compound	theory	remark	rate per path of hopping in the easiest direction (25 °C) [s⁻¹]	rate per path of hopping in the easiest direction (100 °C) [s⁻¹]	rate per path of hopping in the easiest direction (250 °C) [s⁻¹]	rate per path of hopping in the easiest direction (400 °C) [s⁻¹]
individual tungsten adatom on a two-monolayer pseudomorphic rhodium film on Ru(0001)	transition-state theory on r2SCAN+rVV10 with PBEsol's prefactor	not checked against measurements; the slab's magnetism may be an artefact; the added element's arrangement is assumed	9800	490000	4.3e+07	5.2e+08